DFT results

* amorphous In-Ga-Zn oxide (In:Ga:Zn = 2:1:3), O atom (bonded to 2 In and 1 Ga; 2.85 Å from the defect) at interstitial H (charge -1; as a hydroxyl; nearest metals Zn at 2.4 Å, Zn at 2.5 Å, Ga at 2.5 Å, In at 2.8 Å and Ga at 3.0 Å): LAK on r2SCAN geometries (remark: such values missed their lab check; a learned potential made the glass; metals trap two of the electrons, and in HSE06 such forms are almost never as stable as charge +1; includes a lasting rearrangement of the glass) ¹⁷O NMR quadrupolar coupling parameter C_Q 5.64 MHz
* amorphous InGaZnO4, O atom (bonded to 1 In, 1 Ga and 1 Zn; 3.06 Å from the defect) at an O vacancy with one H 3.5 Å away (charge -1; as H on metal; the missing O was bonded to 3 In and 1 Ga; the metals nearest to the vacant site are In at 1.6 Å, In at 1.8 Å, In at 2.2 Å, Zn at 3.5 Å and Ga at 3.6 Å): LAK on r2SCAN geometries (remark: such values missed their lab check; a learned potential made the glass; metals trap two of the electrons, and in HSE06 such forms are almost never as stable as charge +1; the sign means little, as η is near 1) ¹⁷O NMR quadrupolar coupling parameter C_Q -4.42 MHz
* amorphous phase of In-Ga-Zn-O with 1:4:1 cation stoichiometry, O atom (bonded to 2 Ga and 1 Zn; 3.30 Å from the defect) at an O vacancy holding one H (charge +1; as H on metal; the missing O was bonded to 2 Ga and 1 Zn; nearest metals Ga at 1.7 Å, Ga at 2.2 Å, Zn at 2.7 Å, Ga at 2.9 Å and Ga at 3.5 Å): r²SCAN (remark: such values missed their lab check; a learned potential made the glass) ¹⁷O NMR quadrupolar coupling parameter C_Q 3.22 MHz, electric field gradient asymmetry parameter 0.33
* indium gallium oxide (amorphous, 1 In per 5 Ga), O atom (bonded to 3 Ga; 2.37 Å from the defect) at an O vacancy with one H 4.1 Å away (charge +1; as H on metal; the missing O was bonded to 3 Ga; the metals nearest to the vacant site are Ga at 2.2 Å, Ga at 2.6 Å, Ga at 2.9 Å, Ga at 3.1 Å and Ga at 3.1 Å): r²SCAN (remark: such values missed their lab check; a learned potential made the glass) ¹⁷O NMR quadrupolar coupling parameter C_Q 4.96 MHz, electric field gradient asymmetry parameter 0.61
* indium zinc oxide (amorphous, 1 In per 3 Zn), O atom (bonded to 4 Zn; 3.73 Å from the defect) at interstitial H (charge +1; as a hydroxyl; nearest metals Zn at 2.4 Å, Zn at 2.4 Å, Zn at 2.5 Å, Zn at 2.5 Å and In at 3.0 Å): HSE06 on r2SCAN geometries (remark: such values missed their lab check; a learned potential made the glass; includes a lasting rearrangement of the glass; the sign means little, as η is near 1) ¹⁷O NMR quadrupolar coupling parameter C_Q 2.62 MHz
* amorphous phase of In-Ga-Zn-O with 2:3:1 cation stoichiometry, O atom (bonded to 1 In and 2 Ga at 1.84 to 2.13 Å), defect-free, quenched sample 6: r2SCAN with semicore states (remark: such values missed their lab check; a learned potential made the glass) ¹⁷O NMR quadrupolar coupling parameter C_Q 6.29 MHz
* indium gallium oxide (amorphous, 1 In per 2 Ga), O atom (bonded to 3 In and 1 Ga; 2.97 Å from the defect) at an O vacancy holding two H (charge +2; as one H on metal and a hydroxyl; the missing O was bonded to 1 In and 2 Ga; nearest metals Ga at 1.9 Å, In at 2.2 Å, Ga at 2.5 Å, Ga at 2.8 Å and Ga at 3.6 Å): LAK on r2SCAN geometries (remark: such values missed their lab check; a learned potential made the glass) ¹⁷O NMR quadrupolar coupling parameter C_Q -1.38 MHz
* amorphous In-Ga oxide (In:Ga = 2:1), O atom (bonded to 3 In and 1 Ga at 1.91 to 2.43 Å), defect-free, quenched sample 8: LAK on r2SCAN geometries (remark: such values missed their lab check; a learned potential made the glass) ¹⁷O NMR quadrupolar coupling parameter C_Q 3.72 MHz
* indium zinc oxide (amorphous, 5 In per 1 Zn), O atom (bonded to 3 In and 1 Zn; 3.32 Å from the defect) at interstitial H (charge +1; as a hydroxyl; nearest metals In at 2.7 Å, Zn at 2.7 Å, In at 2.8 Å, In at 2.9 Å and In at 3.2 Å): HSE06 on r2SCAN geometries (remark: such values missed their lab check; a learned potential made the glass; includes a lasting rearrangement of the glass) ¹⁷O NMR quadrupolar coupling parameter C_Q 2.47 MHz
* amorphous phase of In-Ga-Zn-O with 3:2:1 cation stoichiometry, O atom (bonded to 1 In and 2 Ga at 1.89 to 2.08 Å), defect-free, quenched sample 6: LAK on r2SCAN geometries (remark: such values missed their lab check; a learned potential made the glass) ¹⁷O NMR quadrupolar coupling parameter C_Q 5.04 MHz
* indium zinc oxide (amorphous, 1 In per 5 Zn), O atom (bonded to 4 Zn; 2.93 Å from the defect) at an O vacancy holding one H (charge +1; as H on metal; the missing O was bonded to 2 In and 2 Zn; nearest metals Zn at 1.9 Å, In at 2.2 Å, In at 2.4 Å, Zn at 2.7 Å and Zn at 3.6 Å): LAK on r2SCAN geometries (remark: such values missed their lab check; a learned potential made the glass) ¹⁷O NMR quadrupolar coupling parameter C_Q 1.68 MHz
* amorphous Ga-Zn oxide (Ga:Zn = 5:1), O atom (bonded to 3 Ga at 1.81 to 2.16 Å), defect-free, quenched sample 4: r2SCAN with semicore states (remark: such values missed their lab check; a learned potential made the glass) ¹⁷O NMR quadrupolar coupling parameter C_Q 5.89 MHz
* amorphous phase of In-Ga-Zn-O with 2:1:1 cation stoichiometry, O atom (bonded to 2 In and 1 Ga; 3.63 Å from the defect) at an O vacancy with one H 3.7 Å away (charge -1; as H on metal; the missing O was bonded to 1 In, 1 Ga and 1 Zn; the metals nearest to the vacant site are In at 2.2 Å, In at 2.6 Å, Ga at 3.3 Å, Zn at 3.6 Å and Ga at 3.8 Å): HSE06 on r2SCAN geometries (remark: such values missed their lab check; a learned potential made the glass; it may ionize in a larger cell; metals trap two of the electrons, and in HSE06 such forms are almost never as stable as charge +1; includes a lasting rearrangement of the glass) ¹⁷O NMR quadrupolar coupling parameter C_Q 4.53 MHz
* amorphous phase of In-Ga-Zn-O with 5:1:6 cation stoichiometry, O atom (bonded to 2 In and 2 Zn at 2.06 to 2.17 Å), defect-free, quenched sample 6: r2SCAN with semicore states (remark: such values missed their lab check; a learned potential made the glass) ¹⁷O NMR quadrupolar coupling parameter C_Q -1.94 MHz
* amorphous phase of In-Ga-Zn-O with 3:1:1 cation stoichiometry, O atom (bonded to 4 In; to 3 In without the defect; 2.96 Å from the defect) at an O vacancy (charge 0; the missing O was bonded to 2 In and 2 Zn; nearest metals In at 1.6 Å, In at 1.8 Å, Zn at 2.3 Å, Zn at 2.5 Å and Zn at 3.2 Å): r²SCAN (remark: such values missed their lab check; a learned potential made the glass; includes a lasting rearrangement of the glass) ¹⁷O NMR quadrupolar coupling parameter C_Q 3.82 MHz, electric field gradient asymmetry parameter 0.71
* amorphous phase of In-Ga-Zn-O with 3:1:2 cation stoichiometry, O atom (bonded to 1 In, 1 Ga and 2 Zn; 3.33 Å from the defect) at interstitial H (charge +1; as a hydroxyl; nearest metals In at 2.4 Å, In at 2.4 Å, Ga at 2.4 Å, Zn at 2.6 Å and Zn at 3.2 Å): HSE06 on r2SCAN geometries (remark: such values missed their lab check; a learned potential made the glass) ¹⁷O NMR quadrupolar coupling parameter C_Q -2.22 MHz